monoclinic SnReS₄ in P2/m, No. 10 | optB88-vdW | V/N: 20.9 A^3/atom